DFT results

Compound & Method & Remark & Result \\
\hline
single Mo atom adsorbed at an A-type, square-microfaceted step of Ag(111) & r2SCAN+rVV10 & this method missed its lab check on barriers; the adatom is metastable, as it's lower once it enters or rearranges the surface & Ed on the upper terrace (hop mechanism) 0.048 eV; diffusion barrier for hopping along the lower step edge 0.262 eV; interlayer hopping barrier Ea, upper step edge → lower terrace 0.463 eV; ESB for a descending hop (descent transition state relative to terrace transition state) 0.455 eV; push-out barrier for step descent, from the upper edge 0.270 eV; ES barrier for descent by exchange, E_saddle(step) − E_saddle(terrace) 0.263 eV \\
a single Sn adatom at a B step (with a triangular microfacet) of Au(111) & GGA-PBEsol & the same calculation in r2SCAN+rVV10 missed its lab check on barriers & Ed on the upper terrace (hop mechanism) 0.106 eV; diffusion barrier for hopping along the lower step edge 0.353 eV; interlayer hopping barrier Ea, upper step edge → lower terrace 0.464 eV; ESB for a descending hop (descent transition state relative to terrace transition state) 0.304 eV; push-out barrier for step descent, from the upper edge 0.120 eV; ES barrier for descent by exchange, E_saddle(step) − E_saddle(terrace) -0.039 eV \\
single Mn adatom at a triangular-microfacet step edge (B step) on the (111) face of Ir & r2SCAN+rVV10 & this method missed its lab check on barriers & Ed on the upper terrace (hop mechanism) 0.183 eV; diffusion barrier for hopping along the lower step edge 0.386 eV; interlayer hopping barrier Ea, upper step edge → lower terrace 0.442 eV; ESB for a descending hop (descent transition state relative to terrace transition state) 0.323 eV; push-out barrier for step descent, from the upper edge 0.961 eV; ES barrier for descent by exchange, E_saddle(step) − E_saddle(terrace) 0.842 eV \\
single Sn atom adsorbed at an A-type, square-microfaceted step of Re(0001) & RPBE & the same calculation in r2SCAN+rVV10 missed its lab check on barriers & Ed on the upper terrace (hop mechanism) 0.031 eV; diffusion barrier for hopping along the lower step edge 0.538 eV; interlayer hopping barrier Ea, upper step edge → lower terrace 0.152 eV; ESB for a descending hop (descent transition state relative to terrace transition state) 0.230 eV; push-out barrier for step descent, from the upper edge 0.599 eV; ES barrier for descent by exchange, E_saddle(step) − E_saddle(terrace) 0.677 eV \\
Al monomer at a close-packed step on Ni(100) & RPBE & the same calculation in r2SCAN+rVV10 missed its lab check on barriers & Ed on the upper terrace (hop mechanism) 0.622 eV; diffusion barrier for hopping along the lower step edge 0.404 eV; interlayer hopping barrier Ea, upper step edge → lower terrace 0.846 eV; ESB for a descending hop (descent transition state relative to terrace transition state) 0.302 eV; push-out barrier for step descent, from the upper edge 0.635 eV; ES barrier for descent by exchange, E_saddle(step) − E_saddle(terrace) 0.091 eV \\
single Pt adatom at a triangular-microfacet step edge (B step) on the (0001) face of Mg & r2SCAN+rVV10 & this method missed its lab check on barriers; the adatom is metastable, as it's lower once it enters or rearranges the surface & Ed on the upper terrace (hop mechanism) 0.231 eV; diffusion barrier for hopping along the lower step edge 0.470 eV; interlayer hopping barrier Ea, upper step edge → lower terrace 0.756 eV; ESB for a descending hop (descent transition state relative to terrace transition state) 0.526 eV \\
single Au atom adsorbed at an A-type, square-microfaceted step of Rh(111) & r2SCAN+rVV10 & this method missed its lab check on barriers; the slab's magnetism may be an artefact & Ed on the upper terrace (hop mechanism) 0.135 eV; diffusion barrier for hopping along the lower step edge 0.403 eV; interlayer hopping barrier Ea, upper step edge → lower terrace 0.299 eV; ESB for a descending hop (descent transition state relative to terrace transition state) 0.174 eV; push-out barrier for step descent, from the upper edge 0.776 eV; ES barrier for descent by exchange, E_saddle(step) − E_saddle(terrace) 0.651 eV \\
single Rh adatom at a triangular-microfacet step edge (B step) on the (111) face of Pd & GGA-PBEsol & the same calculation in r2SCAN+rVV10 missed its lab check on barriers; the adatom is metastable, as it's lower once it enters or rearranges the surface & Ed on the upper terrace (hop mechanism) 0.093 eV; diffusion barrier for hopping along the lower step edge 0.512 eV; interlayer hopping barrier Ea, upper step edge → lower terrace 0.773 eV; ESB for a descending hop (descent transition state relative to terrace transition state) 0.667 eV; push-out barrier for step descent, from the upper edge 0.077 eV; ES barrier for descent by exchange, E_saddle(step) − E_saddle(terrace) -0.030 eV \\